First-principles data

| crystal | space group | system | method | result |
|---|---|---|---|---|
| BaPbBr3Cl | Pmc21 | - | PBE0 | ΔEf -1.81 eV/atom |
| AgHg2Au3S4 | P-1 | - | r2SCAN+rVV10 | calculated density 8.88 g/cm³; decomposition energy ΔEd (compound minus competing phases) 2 meV atom⁻¹; energy of cohesion 2.99 eV/atom |
| Sc3Ga3Al2O12 | Ia-3d | - | r²SCAN | static dielectric constant 19.4 |
| NaLu(SeO4)2 | C2/m | - | HSE06 | ΔEf -1.55 eV/atom |
| SrMg2Ge2 | I4/mmm | - | r²SCAN | cell volume per atom 23.4 Å3/atom |
| Na3InSiS4 | P21 | - | HSE06 | theoretical bandgap 3.02 eV |
| RbK2Ba3P3 | Amm2 | - | r2SCAN, of the electrons alone, at long wavelengths | n_max − n_min 0.053; RI 2.657 |
| LaZn2Ga2 | I4/mmm | - | phonons alone in r2SCAN, at 300 K | r2SCAN electron mean free path at room temperature 13.1 nm |
| Li4Br3Cl | Pm-3m | gap: HSE06, wavelength: 193, thickness: 500 | r2SCAN+rVV10 with independent particles and HSE06's gap, where absorption reaches 1 per μm | photon energy at which the absorption coefficient reaches 1 μm⁻¹ 6.65 eV |
| NaIrO3 | Pm-3m | - | r²SCAN | maximum local magnetic moment 0.76 Bohr magnetons; magnetisation μ0M 0.38 T; absolute DOS spin polarization at EF 4 %; energy advantage of parallel spin alignment over the best alternative arrangement 60 meV per magnetic atom |
| Li2HgBr4 | Pmn21 | - | PBEsol, for one domain at 0 K | abs(d33) 21.0 pC/N |
| TiSnO4 | P2/c | gap: HSE06, wavelength: 589, thickness: 500 | an independent-particle absorption spectrum (r2SCAN, shifted to HSE06's gap) | theoretical absorption onset offset E_onset − Eg 0.29 eV; polarization anisotropy of the absorption onset 0.09 eV; α at λ = 589 nm 0.00 per μm; photovoltaic efficiency limit for an absorber thickness of 500 nm 0.0 %; index of refraction n for 589 nm light 2.23; optical anisotropy Δn (589 nm) 0.064 |